When a neutral missing N atom (next to 3 Ga and 1 In) in trigonal AlGaInN3 (P3m1) (supercell size: 24 atoms) is calculated with r²SCAN+rVV10 (remark: doubtful), the net spin magnetization integrated over the cell is 0.125 Bohr magnetons and the maximum site-projected spin moment is 0.015 Bohr magnetons.
We ran PET-MAD-S 1.6 (machine-learned potential) on orthorhombic Ta2HfSi6 (C222) (remark: without LO-TO splitting) and found that its highest Γ-point phonon frequency is 382 cm-1.
We ran PBEsol on an ultrathin sheet of W3SSe5 (remark: doubtful) and found that its CBM depth below vacuum is 3.57 eV.
We ran SevenNet-0 (machine-learned potential) on rhombohedral Ni2O3 (R-3c) (remark: without LO-TO splitting) and found that its highest Γ-point phonon frequency is 356 cm-1.
We ran PBE on a Sn dopant on a Ga site in rhombohedral AlGaNP (R3m) (1 out of 7) and found that its calculated largest gap near EF is 0.294 eV and its calculated occupied-unoccupied gap is 0.000 eV.
When tetragonal TiZrPb2O6 (P4/mmm) is calculated with PBEsol, the E_form is -2.42 eV atom⁻¹.
We ran MACE-MPA-0 (machine-learned potential) on the trigonal AlGa3N4(11-20) surface (P3m1) (6.4-Å-thick slab) and found that its surface energy is 1.66 J/m².
When the (110) surface of CdPdO2 (Pmna) (5.3 Å film) is calculated with LDA, the CBM depth below vacuum is 4.88 eV.
When a Sb dopant on a Te site in a sheet of WSTe (25% Sb doping) is calculated with PBE+D3(BJ), the calculated largest gap near EF is 1.230 eV and the calculated occupied-unoccupied gap is 0.000 eV.
When the (10-11) surface of C (R-3) (10.2 Å film, hydrogen-capped) is calculated with r2SCAN, the ionisation energy is 4.10 eV.
When Ag2Cd (Immm) is calculated with optB88-vdW (remark: doubtful: it includes the strain energy of another functional's geometry), the E_form is -0.05 eV atom⁻¹.
We ran LDA on the hexagonal Ge3Si(10-10) surface (P63mc) (film thickness: 13.6 Å, termination: H) and found that its centre-to-centre vertical distance between the film's highest and lowest atoms other than hydrogen is 12.45 Å and its d_min (non-H atoms only) is 2.371 Å.
When the wurtzite AlN(10-10) surface (13.5-Å-thick slab) is calculated with SCAN, the CBM depth below vacuum is 2.74 eV. As measured, AlN (wurtzite, P63mc) has an electron affinity of 1.9 eV (298 K).
We ran HSE06@PBE on rhombohedral TaLi7O6 (R3) and found that its calculated largest gap near EF is 6.383 eV and its calculated occupied-unoccupied gap is 6.383 eV.
We ran rev-vdW-DF2 on In substituting for W in NbWS2Te2 (P-6m2) (1 in 4) and found that its substitution energy E_sub is 3.29 eV.
When the alpha-CaH2(100) surface (8.9-Å-thick slab) is calculated with PBE+D3, the CBM depth below vacuum is 2.43 eV.